Compound, System, Functional, Remark, Segregation energy from a substitutional site in bulk NiAl (negative if bound) (mean per antisite atom) [eV]
asymmetric 35.4° Σ27 (1 -4 1)/(-11 -4 5) CSL boundary containing Al in place of Ni in CsCl-type NiAl, "1.92 antisites per square nanometer, most stable of the structures examined", RPBE, not checked against measurements, -1.49